Calculated properties

With r²SCAN+rVV10 and r²SCAN, we obtain for AgInSnSe4 (space group I-4) a largest longitudinal piezoelectric stress constant of 0.24 C/m², an effective d_33 along the optimum direction of 5.5 pC/N, a maximum piezoelectric strain constant in shear of 10.4 pC/N, a magnitude of d_h of 0.0 pC/N, a maximum longitudinal piezoelectric voltage coefficient of 55.9 mV m/N and a largest squared thickness coupling factor of 0.9 %.